Within DFT (PBEsol), antipolar orthorhombic (Pbca) HfO2 doped with 12.5 cat.% Sc, charge-compensated by oxygen vacancies on 3.12% of the O sites (zero pressure, one Hf28Sc4O62 SQS) (remark: not checked against measurements) is found to have a relative energy with respect to the ferroelectric Pca2_1 phase of -6.9 meV per formula unit.

the CH3CHCH2 adsorbate on the Si termination of hexagonal MoSi2(10-11) was studied in rev-vdW-DF2, where its vibrational zero-point energy change accompanying adsorption equals 0.06 eV, its Bader net charge Q_ads equals -1.13 e, its adsorption-induced work function change at a coverage of one adsorbate per 1.07 nm² equals -0.54 eV and its wavenumber of the stiffest harmonic adsorbate mode equals 2992 cm^-1.

Within HSE06 on r2SCAN geometries, an O atom (neighbours Ga at 1.89 Å (which has 4 O), Ga at 1.89 Å (4 O), Ga at 1.90 Å (4 O); 2.45 Å from the defect) at an O vacancy (charge +1; the missing O was bonded to 3 Ga; nearest metals Ga at 1.8 Å, Ga at 2.0 Å, Ga at 2.3 Å, Ga at 3.2 Å and Ga at 3.7 Å) in gallium zinc oxide (amorphous, 5 Ga per 1 Zn) (remark: a learned potential made the glass; this form is never the stable one in HSE06) is found to have a s-projected atomic spin population (PAW sphere) of 0.009 electrons and a p contribution to the atom's net spin in its projector augmented-wave (PAW) sphere of 0.044 electrons.

Within r2SCAN+rVV10, a vacuum-separated ZrO2 (011) slab containing 8 cation planes and constructed from the non-centrosymmetric orthorhombic structure (space group Pca2_1) (polar axis: c, adsorbed H2O: 5 per face, cell area: 38 Å²) (remark: the same calculation in HSE06 missed its lab check; some molecules are loosely bound and turn easily; sensitive to the arrangement of H; the k-mesh can miss a band edge) is found to have an ionization energy from the bulk VBM at the positive polar surface of 5.24 eV and an ionization energy (IE) from the bulk VBM at the face with negative polarization charge of 7.31 eV.

Within LAK, hydrogen interstitial in an amorphous Al2O3 capacitor stack with Ru(0001) electrodes (interface #1, 1.1 Å from the electrode's outermost atomic layer, 10.5×10¹³/cm²) (remark: one site in one model) is found to have a ΔN_Bader of the electrode due to the defect (positive for electrons gained) of -0.33 and a charge state of the H atom by Bader charge partitioning of -0.35 e.

the aqueous equilibrium [Ce(H2O)9]⁴⁺ + H2PO4⁻ ⇌ [Ce(H2PO4)(H2O)8]³⁺ + H2O (ligand, in any protonation state: phosphate) was studied in ωB97M-V/SMD//B3LYP-D4 with 12 explicit outer waters (remark: this method missed its lab check; the method's mean absolute error on like measurements is 1.8 log units), where its log K for binding at 25 °C equals 0.9 and its standard molar Gibbs energy of reaction at 25 °C equals -5.4 kJ mol⁻¹.

Within LAK + defect scattering theory, a chlorine-for-aluminum substitution in Ni2Al3 (P-3m1) (1a sublattice of Al) (remark: not checked against measurements) is found to have a Tr(Δρ_0)/(3c) (c → 0) of 19.5 μΩ cm per at.%.

Within r2SCAN-D4//ωB97X-D3(BJ), gaseous RhCp(SMe2) (name: (cyclopentadienyl)(dimethyl sulfide)rhodium) (remark: not checked against measurements; lacks the spin-orbit correction) is found to have a VDE (anion) of 1.02 eV.